Y3PdZn2 in P4/mmm
functional: r2SCAN+SOC
heat of formation: -0.6 eV/atom